Calculated properties

Al(CH3CH(CH2)CH3)2I adsorbed on Al-terminated θ-CuAl2(001) was studied in rev-vdW-DF2, where its minimum Al-Al bond length between adsorbate and surface equals 2.82 Å, its closest I(ads)–Al(surf) contact equals 2.80 Å, its longest Al-C bond length in the adsorbate equals 2.02 Å, its C–C bond length in the adsorbate equals 1.53 Å and its Al-I bond length of the adsorbed species equals 2.75 Å. Within rev-vdW-DF2, AlBr2I adsorbed on Al/Sc-terminated Al3Sc(111) (remark: some starts fell apart, so it may be short-lived) is found to have a minimum Al-Al bond length between adsorbate and surface of 2.61 Å, a closest Al(ads)–Sc(surf) contact of 3.12 Å, a closest Br(ads)–Sc(surf) contact of 2.81 Å, a closest I(ads)–Sc(surf) contact of 3.07 Å, a closest I(ads)–Al(surf) contact of 3.24 Å and a longest Al-Br bond length in the adsorbate of 2.41 Å. AlH(CH₃)Cl adsorbed on the Al-terminated RuAl(100) surface was studied in rev-vdW-DF2, where its minimum Al-Al bond length between adsorbate and surface equals 2.58 Å, its closest Al(ads)–Ru(surf) contact equals 2.59 Å, its closest Cl(ads)–Al(surf) contact equals 2.42 Å, its closest H(ads)–Al(surf) contact equals 1.76 Å, its Al-C bond length of the adsorbed species equals 1.98 Å and its C-H bond length of the adsorbed species equals 1.10 Å. Within rev-vdW-DF2, Al(C2H5)2Cp adsorbed on Al-terminated Al3Ti(110) is found to have a minimum Al-Al bond length between adsorbate and surface of 2.91 Å, a closest Al(ads)–Ti(surf) contact of 3.14 Å, a closest C(ads)–Al(surf) contact of 2.49 Å, a longest Al-C bond length in the adsorbate of 2.23 Å and a longest carbon-carbon bond length in the adsorbate of 1.54 Å. Within rev-vdW-DF2, AlH(CH₃)F adsorbed on the Al-terminated Al₃Ta(110) surface is found to have a minimum Al-Al bond length between adsorbate and surface of 2.65 Å, a closest Al(ads)–Ta(surf) contact of 2.81 Å, a closest F(ads)–Al(surf) contact of 1.87 Å, a closest H(ads)–Al(surf) contact of 1.73 Å, an Al-C bond length of the adsorbed species of 1.96 Å and a C-H bond length of the adsorbed species of 1.10 Å. Within rev-vdW-DF2, Al(CH₃)₂ on the Al-precovered (12.8 atoms nm⁻²), Al/Ni-terminated NiAl(110) surface (0.94 nm² surface supercell) (remark: an adsorbed state may be short-lived) is found to have a minimum Al-Al bond length between adsorbate and surface of 2.73 Å, an Al-C bond length of the adsorbed species of 1.97 Å and a C-H bond length of the adsorbed species of 1.10 Å. Within rev-vdW-DF2, Al(N(CH₃)₂)I2 adsorbed on the aluminum-terminated (110) surface of γ-phase TiAl (remark: some starts fell apart, so it may be short-lived) is found to have a minimum Al-Al bond length between adsorbate and surface of 2.75 Å, a closest Al(ads)–Ti(surf) contact of 2.75 Å, a closest N(ads)–Al(surf) contact of 2.01 Å, a closest I(ads)–Al(surf) contact of 2.82 Å, an Al-N bond length of the adsorbed species of 2.00 Å and a C-N bond length of the adsorbed species of 1.48 Å.